| crystal | space group | method | result |
|---|---|---|---|
| BaSr2CaPt | P4/mmm | PBEsol | ΔEf -0.38 eV per atom |
| BaO4Br2 | Ccce | AM05 | ε∞ (isotropic average) 3.368; mean long-wavelength refractive index 1.835 |